Simulation summary

1. reaction [Ga(H<sub>2</sub>O)<sub>6</sub>]³⁺ + H<sub>2</sub>PO<sub>4</sub>⁻ ⇌ [Ga(H<sub>2</sub>PO<sub>4</sub>)(H<sub>2</sub>O)<sub>5</sub>]²⁺ + H<sub>2</sub>O in aqueous solution, ligand, in any protonation state: phosphate: ωB97M-V/SMD//B3LYP-D4 with 12 explicit outer waters (remark: this method missed its lab check; the method's mean absolute error on like measurements is 1.8 log units) log10 of the complex formation constant at 25 °C 3.1, ΔG° of reaction at 25 °C -17.8 kJ/mol
2. Si on C's site near the interface of SiO2 on 4H-SiC(1-100), 0.2 Å into the amorphous SiO2 from interface 1, at a site bonded to 1 O + 3 Si: TASK (remark: one site in one model; one charge is only metastable; includes a wider rearrangement of the stack; the same calculation in HSE06 missed its lab check) trap energy E<sub>T</sub> − E<sub>V</sub> for the +2/+1 transition, with E<sub>V</sub> of 4H-SiC -0.92 eV
3. gas-phase dissociative ionization e⁻ + EtCOMe → CH3C(O)CH2 + CH3⁺ + 2 e⁻, parent molecule: 2-butanone: r²SCAN-D4//ωB97X-D3(BJ) thermochemical onset at 0 K 13.35 eV
4. adsorbed cyclo-C(CH<sub>3</sub>)CH<sub>2</sub>CH<sub>2</sub>CH<sub>2</sub>CH<sub>2</sub>CH on the (110) surface of molybdenum: detailed balance with unit sticking on r²SCAN+rVV10//rev-vdW-DF2 (remark: the same calculation in rev-vdW-DF2 missed its lab check on binding energies) log10(k<sub>des</sub>/s⁻¹) at 200 °C -1.0, log10(k<sub>des</sub>/s⁻¹) at 300 °C 2.4, log10(k<sub>des</sub>/s⁻¹) at 400 °C 4.8
5. ordered Ga<sub>0.125</sub>Al<sub>0.875</sub>N (space group Cm), As dopant on a N site (AsN), ordered alloy, lattice site 2a, coordination shell Al ×3, Ga ×1 at avg. 1.91 Å: r²SCAN with HSE06 band edges (remark: a further charge may be stable; a charge may not be stable) highest stable charge q 6 e
6. low-density a-InGaZnO<sub>4</sub> model with ρ = 4.75 g·cm⁻³, Ga atom (bonded to 4 O; 2.91 Å from the defect) at an O vacancy holding one H (charge -1; as H on metal; the missing O was bonded to 1 In, 2 Ga and 1 Zn; nearest metals Ga at 1.9 Å, Ga at 2.2 Å, In at 2.3 Å, Ga at 2.9 Å and Zn at 3.0 Å): HSE06 on r²SCAN geometries (remark: such values missed their lab check; a learned potential made the glass; metals trap two of the electrons, and in HSE06 such forms are almost never as stable as charge +1) NQCC C_Q for Ga-71 -14.8 MHz
7. an isolated pair of neutral Rh atoms, lowest electronic state found, head-on collision, by centre-of-mass energy: scalar-relativistic r²SCAN (remark: not checked against measurements) internuclear separation at closest approach for E = 1000 eV 0.692 angstrom, internuclear separation at closest approach for E = 3000 eV 0.4944 angstrom
8. (2,4-dimethylpentadienyl)(ethylcyclopentadienyl)ruthenium adsorbed on hydroxylated α-Al2O3(0001), with 15.3 bridging OH per nm², not dissociated, surface concentration 0.73E14 cm-2: r²SCAN+rVV10 (remark: not checked against measurements) adsorption energy (negative if bound) -1.06 eV
9. loss of a C atom from CH<sub>3</sub>C(C)C(C)CH<sub>3</sub>* to the Ru(0001) surface, leaving CH<sub>3</sub>C(C)CCH<sub>3</sub>* + C*: optB88-vdW//rev-vdW-DF2 (remark: not checked against measurements) reaction energy for separately adsorbed reactants and products 0.40 eV
10. layered hexagonal AlN alloyed with La (4.17% of the cation sublattice), flat layers imposed, 0 GPa, Al<sub>46</sub>La<sub>2</sub>N<sub>48</sub> quasirandom supercell, single configuration: HSE06 on r²SCAN+rVV10 geometries (remark: not checked against measurements) ΔE<sub>v</sub> relative to wurtzite (anion alignment) 0.84 eV, CBO with respect to the wurtzite phase (anion-aligned, positive if higher than in wurtzite) 0.19 eV
11. the gas-phase dissociative electron attachment e⁻ + tmeda → (CH3)2NCH2CH2⁻ + NMe2, parent molecule: tetramethylethylenediamine: PBE0-D3(BJ)//ωB97X-D3(BJ) (remark: not checked against measurements) thermochemical onset at 0 K 3.02 eV
12. disordered RuO<sub>2</sub>/Ru(0001) with 3.8 OH nm⁻², a stand-in for ruthenium's native oxide, reaction HfCl4 → HfCl3* + Cl* at a full inhibitor layer of aniline (bound by aniline + OH* → C6H6N* + H2O; 3.8 per nm²), surface cell area 1.57 nm², p = 10 Pa: transition-state theory on optB88-vdW//r²SCAN+rVV10 (remark: not checked against measurements; from a constrained structure, not a true saddle; its electronic state is in doubt; one patch of a glass that a learned potential made; the top may be a constrained point on the way into the layer; with estimated vibrations) log10 k<sub>fwd</sub> (k<sub>fwd</sub> in s⁻¹, adsorbed reactant) at 250 °C -0.2
13. Hf<sub>0.5</sub>Zr<sub>0.5</sub>O<sub>2</sub>:(Gd,Nb) in the polar Pca2₁ phase, on 12.5% and 12.5% of cation sites respectively, 0 GPa, Hf<sub>12</sub>Zr<sub>12</sub>Gd<sub>4</sub>Nb<sub>4</sub>O<sub>64</sub> quasirandom supercell, single configuration: r2SCAN (remark: not checked against measurements; uncertain, as one strain is very soft) bulk modulus (Voigt–Reuss–Hill average) 171 GPa, Hill shear modulus, G<sub>H</sub> 95 GPa
14. gaseous Bi(OtBu)3, name: tris(tert-butoxo)bismuth: ωB97X-D3(BJ) Hirshfeld charge q(Bi) 0.66 e, least positive Hirshfeld charge on one tert-butoxo ligand -0.25 e, most positive Hirshfeld charge on one tert-butoxo ligand -0.20 e
15. dissociation of CoF<sub>2</sub> into CoF and F in the gas phase: B2GP-PLYP-D3(BJ)//ωB97X-D3(BJ) (remark: not checked against measurements; a ground state's spin is unsure) bond dissociation energy at 0 K 5.51 eV
16. free-standing Hf<sub>0.5</sub>Zr<sub>0.5</sub>O<sub>2</sub> slab (parent phase: polar orthorhombic Pca21, orientation: (100), cation layers: 6), polar axis: c, ordering: alternate Hf/Zr planes, surface substitution: O → 2 F, count on each face: 2 per 26 Å² cell: r²SCAN+rVV10 (remark: not checked against measurements) mean cation–anion bond length in cation layer 1 (numbered from the positively polarized face) 2.090 angstrom, mean cation–anion bond length in cation layer 2 (numbered from the positively polarized face) 2.142 angstrom, mean cation–anion bond length in cation layer 3 (numbered from the positively polarized face) 2.140 angstrom, mean cation–anion bond length in cation layer 4 (numbered from the positively polarized face) 2.140 angstrom, mean cation–anion bond length in cation layer 5 (numbered from the positively polarized face) 2.142 angstrom, mean cation–anion bond length in cation layer 6 (numbered from the positively polarized face) 2.085 angstrom
17. CaTiO<sub>3</sub> (perovskite, 8 f.u. cell, 3 Y in place of Ca, 3 Al in place of Ti), one SQS realization, zero-stress geometry, s.g. P1, a ≤ b ≤ c in pseudocubic notation: r²SCAN+rVV10 (remark: this method missed its lab check; the perovskite cell's tilts and polarity may come from its cation order; the cell is polar, so this may be a frozen ferroelectric's response) a-axis soft-mode frequency 121 cm-1, soft phonon frequency for polarization along b 130 cm-1, soft-mode wavenumber along c 159 cm-1, fraction of the a-axis ionic permittivity due to the soft mode 0.23, relative contribution of the soft mode to the lattice dielectric constant along b 0.16, fractional soft-mode contribution to ε<sub>ion</sub> along c 0.13
18. initially clean, siloxane-terminated α-quartz SiO<sub>2</sub>(0001) surface after adsorption of 7.0 HBr molecules per nm², reaction HBr(g) → HBr(surface, split or whole), 1.44 nm² surface cell: r²SCAN+rVV10 (remark: not checked against measurements; a rebuilt layer, which a real surface needn't reach) mean energy change of the reaction on going from zero to this coverage -0.50 eV, ΔE<sub>r</sub> averaged over the coverage interval starting at 4.9 nm⁻² and ending at this coverage 0.05 eV
19. HfSiO<sub>4</sub> (hafnium orthosilicate) (space group I4<sub>1</sub>/amd), Sn dopant on a Hf site (SnHf), lowest-energy structure taken separately for each charge: DD-r²SCAN (remark: not checked against measurements) lowest principal value of the force dipole tensor at defect charge q = 0 (positive when it dilates the crystal) -3.6 eV, middle principal value of the elastic dipole tensor P<sub>ij</sub> at q = 0 (positive = expands the crystal) -3.6 eV, maximum eigenvalue of the elastic dipole tensor P<sub>ij</sub> for q = 0 (positive = expansive) -0.1 eV
20. substitutional F at a site 3.9 Å below the Pd(100) surface: r²SCAN+rVV10 on rescaled rev-vdW-DF2 geometries (remark: the same calculation in rev-vdW-DF2 missed its lab check on pure metals) formation energy of substitutional F on the Pd site relative to HF(g) − 1/2 H<sub>2</sub>(g) and Pd(s) 2.51 eV
21. F atom transfer from adsorbed SiHF<sub>3</sub> to the Si-terminated TaSi<sub>2</sub>(10-12) surface, leaving SiHF<sub>2</sub>*: r²SCAN+rVV10//rev-vdW-DF2 (remark: not checked against measurements) reaction energy for separately adsorbed reactants and products -0.16 eV
22. clean NiAl(110), Si atom (in C6H18N3Si; bonded to 3 N, and to Ni of the surface) of reacted SiH(NMe2)3 (split into C6H18N3Si (on Al and Ni) and H (on Ni)), θ = 1.08 nm⁻²: r²SCAN on r²SCAN+rVV10 geometries (remark: other products may be lower) initial-state Bader charge of Si (no core hole) 2.20 e, final-state Bader charge of Si, including the core-hole charge 1.64 e, ΔN<sub>Bader</sub> of the adsorbate (core-hole state minus ground state, overestimates charge transfer) 1.04
23. reaction Ti(NH3)CpCl3* → TiCpCl3* + NH3* on N/Ti-terminated TiN(100): harmonic transition-state theory on rev-vdW-DF2 (remark: this method missed its lab check on barriers) log10 of the forward rate coefficient in s⁻¹ at 200 °C 10.2, log10 of the forward rate coefficient in s⁻¹ at 300 °C 10.7, log10 of the forward rate coefficient in s⁻¹ at 400 °C 11.0, log10 of the reverse rate coefficient in s⁻¹ per surface site at 300 °C, for unit coverages of the reacting species 9.4
24. substrate-free 1L 2H-WSe<sub>2</sub> containing an intralayer W interstitial: HSE06 (remark: the same atoms are lower as another defect; not checked against measurements) binding energy of the free neutral atom to the sheet (positive if bound) 1.97 eV
25. amorphous Si<sub>3</sub>N<sub>4</sub> bearing 4.3 fluorine atoms and 4.3 NH groups per square nanometer, (dimethylamino)trimethylsilane adsorbed, 1.16 nm² supercell: transition-state theory on optB88-vdW//r²SCAN+rVV10 (remark: not checked against measurements; one patch of a glass that a learned potential made; the slab has a lower form) Arrhenius E<sub>des</sub> for intact molecular desorption at 250 °C 0.80 eV, base-10 logarithm of the rate constant for desorption of the intact molecule in s⁻¹ at 150 °C 8.5, base-10 logarithm of the rate constant for desorption of the intact molecule in s⁻¹ at 250 °C 10.4, base-10 logarithm of the rate constant for desorption of the intact molecule in s⁻¹ at 350 °C 11.6, base-10 logarithm of the rate constant for desorption of the intact molecule in s⁻¹ at 450 °C 12.4
26. the aqueous equilibrium [Hf(OH)4(H2O)2] + C2H6O2 ⇌ [Hf(C2H5O2)(OH)3(H2O)] + 2 H2O, ligand, in any protonation state: ethylene glycol: LC-ωPBE-D3(BJ)/SMD//B3LYP-D4 with no outer waters (remark: not checked against measurements, and ωB97M-V/SMD's mean absolute error on binding constants is 8.1 log units) base-10 logarithm of the equilibrium constant at 25 °C 1.7
27. the gas-phase dissociative ionization e⁻ + CHFClBr → CHFCl⁺ + Br + 2 e⁻: PBE0-D3(BJ)//ωB97X-D3(BJ) thermochemical onset at 0 K 11.18 eV
28. an O vacancy with added N near the interface of amorphous HfO2 on amorphous InGa3Zn2O8, 2.0 Å into the amorphous HfO2 from interface 1: TASK (remark: one site in one model; a metastable level in HSE06; the same calculation in HSE06 missed its lab check) defect level (0/-1) above E<sub>V</sub> of a-InGa<sub>3</sub>Zn<sub>2</sub>O<sub>8</sub> 1.33 eV
29. full-Heusler LiRhGa<sub>2</sub>: r²SCAN + Boltzmann transport (remark: this method missed its lab check) phonon-limited electrical resistivity at 295 K 16.5 μΩ·cm, phonon-limited electrical resistivity at 373 K 21.1 μΩ·cm, phonon-limited electrical resistivity at 673 K 38.3 μΩ·cm
30. a-In–Ga–Zn–O with cation ratio In:Ga:Zn = 5:1:6, Zn atom (bonded to 3 O; 3.04 Å from the defect) at an O vacancy holding one H (charge -1; as H on metal; the missing O was bonded to 1 In, 1 Ga and 1 Zn; nearest metals Ga at 1.8 Å, Zn at 2.1 Å, In at 2.7 Å, In at 3.0 Å and Zn at 3.0 Å): r2SCAN (remark: not checked against measurements; a learned potential made the glass; it may ionize in a larger cell; metals trap two of the electrons, and in HSE06 such forms are almost never as stable as charge +1; includes a lasting rearrangement of the glass; without the cell's charged background, about 0.2 eV higher per unit of positive charge; with the core hole its sign may differ) initial-state Zn 1s binding energy relative to the average for zinc in the defect-free film 0.47 eV, change in the atom's initial-state Zn 1s binding energy on introducing the defect -0.14 eV
31. 4H-silicon carbide (space group P6<sub>3</sub>mc), Sr dopant on a C site (SrC), Wyckoff 2a site, 4-fold coordinated by Si, mean neighbour distance 1.89 Å: r2SCAN QTAIM charge of the Sr atom with the defect in the +5 charge state 1.42 e, QTAIM charge of the Sr atom with the defect in the +4 charge state 1.28 e, QTAIM charge of the Sr atom with the defect in the +3 charge state 1.25 e, QTAIM charge of the Sr atom with the defect in the +1 charge state 1.16 e, QTAIM charge of the Sr atom with the defect in the -1 charge state 1.11 e
32. Sc in place of Al paired with a vacancy of N at the 180° domain wall on (10-10) in wurtzite AlN, the zigzag inversion boundary IDB*, charge +1, defect at (0.333, 0.667, 0) and (-0.333, 0.333, 0) of the non-polar parent's cell, one defect per 93 Å² of wall, wall moving held flat: r²SCAN on r²SCAN+rVV10 geometries (remark: not checked against measurements; uncorrected for its images' field, which can attract the wall) overall barrier to wall passage through the defect, lower-barrier direction 3.412 eV, overall energy barrier for the domain wall to pass the defect, harder direction 3.450 eV